clean TiN(100) versus NH₂/NH-terminated amorphous Si₃N₄ (4.3 and 4.3 nm⁻², respectively), initial uptake of RuO4 after the inhibitor benzotriazole (100 Pa; a layer with a one-molecule gap in each cell wherever it stays), precursor at 10 Pa | transition-state theory on r2SCAN+rVV10 (no better than guessing on published processes) (remark: this method missed its lab check on sticking probabilities; first steps on ideal surfaces, not a film's selectivity; one patch of a glass that a learned potential made; the slab has a lower form; this approach missed its lab check on selectivity; uptake on Si3N4 may be too low; uptake on TiN(100) is rough) | orders of magnitude in uptake-rate ratio, TiN(100) over Si₃N₄, at 150 °C 1.6 | orders of magnitude in uptake-rate ratio, TiN(100) over Si₃N₄, at 250 °C 1.3 | orders of magnitude in uptake-rate ratio, TiN(100) over Si₃N₄, at 350 °C 1.1